First-principles data

According to TASK on r²SCAN+rVV10 geometries, (0001)-oriented wurtzite Al0.75Sc0.25N between shorted (110)-oriented molybdenum electrodes (single-domain ordered alloy film of 8 cation planes, less abundant cation in zigzag chains, atomically sharp contacts to bcc molybdenum strained to the film) (remark: not checked against measurements; the electrode is strained by up to 6.3%) has an Ez in the film (+z along the out-of-plane polarization) of 4.9 MV/cm.

At the RPBE on r²SCAN+rVV10 geometries level, a T-phase (P4mm) PbTiO3 (001) layer between two grounded Pt (001) contacts (25 cation planes thick, ending in TiO2, fcc Pt strained to fit the film, abrupt single-domain model) (remark: not checked against measurements) shows an Ez in the film (+z along the out-of-plane polarization) of -0.9 MV/cm.

At the LDA on r²SCAN+rVV10 geometries level, a short-circuited capacitor of tetragonal P4mm BaTiO3(001) with TiC(001) electrodes (17 cation planes thick, ending in BaO, rock-salt TiC strained to fit the film, abrupt single-domain model) (remark: not checked against measurements; the electrode is strained by up to 8.2%; carriers spilled into the film in r2SCAN+rVV10, so barriers and fields reflect a pinned band edge, not the interface) shows an Ez in the film (+z along the out-of-plane polarization) of 0.6 MV/cm.

According to LDA on r²SCAN+rVV10 geometries, a shorted capacitor of polar (Pca21) HfO2 (001) between Hf(0001) electrodes (8 cation planes thick, hcp Hf strained to fit the film, abrupt single-domain model, polarization counted from cubic fluorite) (remark: not checked against measurements; the electrode is strained by up to 5.6%) has an Ez in the film (+z along the out-of-plane polarization) of 2.4 MV/cm.

According to PBEsol in Quantum ESPRESSO on r²SCAN+rVV10 geometries, a short-circuited ZrB2(0001)/AlN(0001)/ZrB2(0001) capacitor with a wurtzite film and B-terminated electrodes (tFE = 8 cation layers, ZrB2 (AlB2 type) strained to match the FE, single domain, abrupt metal/FE interfaces) (remark: not checked against measurements) has an Ez in the film (+z along the out-of-plane polarization) of 7.7 MV/cm.

At the PBEsol on r²SCAN+rVV10 geometries level, a shorted capacitor of polar (Pca21) ZrO2 (001) between Cu(111) electrodes (8 cation planes thick, fcc Cu strained to fit the film, abrupt single-domain model, polarization counted from cubic fluorite) (remark: not checked against measurements) shows an Ez in the film (+z along the out-of-plane polarization) of 1.6 MV/cm.

According to TASK on r²SCAN+rVV10 geometries, tetragonal (P4mm) PbTiO3(001) sandwiched between MoO2-terminated SrMoO3(001) electrodes under short-circuit conditions (17 cation layers, PbO-terminated, cubic perovskite SrMoO3 strained to match the film, abrupt interfaces, single domain) (remark: not checked against measurements; sensitive to the k-mesh; carriers spilled into the film in r2SCAN+rVV10, so barriers and fields reflect a pinned band edge, not the interface) has an Ez in the film (+z along the out-of-plane polarization) of -3.1 MV/cm.

At the r²SCAN+rVV10 level, a shorted capacitor of tetragonal (P4mm) BaTiO3 (001) between Pt(001) electrodes (17 cation planes thick, ending in BaO, at -1% biaxial strain, fcc Pt strained to fit the film, abrupt single-domain model) (remark: not checked against measurements) shows an Ez in the film (+z along the out-of-plane polarization) of 1.4 MV/cm.

According to PBEsol on r²SCAN+rVV10 geometries, (0001)-oriented wurtzite Al0.75Y0.25N between short-circuited nitrogen-terminated NbN(111) electrodes (8 cation layers, ordered alloy whose minority cations form zigzag chains, rocksalt NbN pseudomorphic to the film, single ferroelectric domain, abrupt junctions) (remark: not checked against measurements; the electrode is strained by up to 7.4%; an electrode reconstructed) has an Ez in the film (+z along the out-of-plane polarization) of -1.6 MV/cm.

According to LDA on r²SCAN+rVV10 geometries, a short-circuited TiN(111)/Hf0.5Zr0.5O2(001)/TiN(111) capacitor with a polar Pca2_1 film and Ti-terminated electrodes (8 cation planes thick, ordered alloy, at +2% biaxial strain, rock-salt TiN strained to fit the film, abrupt single-domain model, polarization counted from cubic fluorite) (remark: not checked against measurements; a band edge is near the Fermi level in r2SCAN+rVV10, so carriers may spill into the film) has an Ez in the film (+z along the out-of-plane polarization) of -2.0 MV/cm.

At the r²SCAN+rVV10 level, (0001)-oriented wurtzite Al0.67Sc0.33N between shorted (111)-oriented aluminum electrodes (8 cation planes thick, ordered alloy with zigzag chains of the rarer cation, fcc Al strained to fit the film, abrupt single-domain model, with 1/3 F added for each outermost cation at its top interface, polarized toward the top interface) (remark: not checked against measurements; an electrode reconstructed) shows an Ez in the film (+z along the out-of-plane polarization) of -0.4 MV/cm.

According to PBEsol on r²SCAN+rVV10 geometries, a shorted capacitor of wurtzite AlN (0001) between RuAl(110) electrodes (8 cation planes thick, CsCl-type RuAl strained to fit the film, abrupt single-domain model) (remark: not checked against measurements; the electrode is strained by up to 6.2%; an electrode reconstructed) has an Ez in the film (+z along the out-of-plane polarization) of 1.7 MV/cm.

According to LDA on r²SCAN+rVV10 geometries, a short-circuited capacitor of tetragonal P4mm PbTiO3(001) with TiN(001) electrodes (17 cation planes thick, ending in TiO2, rock-salt TiN strained to fit the film, abrupt single-domain model) (remark: not checked against measurements; the electrode is strained by up to 8.1%; sensitive to the k-mesh; carriers spilled into the film in r2SCAN+rVV10, so barriers and fields reflect a pinned band edge, not the interface) has an Ez in the film (+z along the out-of-plane polarization) of -1.4 MV/cm.

At the r²SCAN+rVV10 level, tetragonal (P4mm) BaTiO3(001) sandwiched between SrO-terminated SrRuO3(001) electrodes under short-circuit conditions (17 cation layers, TiO2-terminated, cubic perovskite SrRuO3 strained to match the film, abrupt interfaces, single domain) (remark: not checked against measurements) shows an Ez in the film (+z along the out-of-plane polarization) of -2.2 MV/cm.

At the TASK on r²SCAN+rVV10 geometries level, (0001)-oriented wurtzite Al0.67Sc0.33N between shorted (111)-oriented platinum electrodes (8 cation planes thick, ordered alloy with zigzag chains of the rarer cation, at -2% biaxial strain, fcc Pt strained to fit the film, abrupt single-domain model) (remark: not checked against measurements) shows an Ez in the film (+z along the out-of-plane polarization) of 2.4 MV/cm.

At the r²SCAN+rVV10 level, WZ GaN(0001) between (0001)-oriented cobalt plates with no voltage across them (8 cation planes thick, hcp Co strained to fit the film, abrupt single-domain model) (remark: not checked against measurements; an electrode reconstructed) shows an Ez in the film (+z along the out-of-plane polarization) of 3.2 MV/cm.